First-principles data

water-solvated [Cd(H2PO4)2(H2O)4] complex, octahedral, singlet, ligand bound by 2 phosphoryl O, protonated at phosphoryl O ×4; ligand, in any protonation state: phosphate by ωB97M-V/SMD//B3LYP-D4 with no outer waters -> IAO-derived charge on the cadmium atom 1.59 e, average net charge per H2PO4 ligand from IAO population analysis -0.85 e, ⟨q_IAO⟩ of the H₂O ligands 0.03 e, maximum hydrogen IAO charge 0.439 e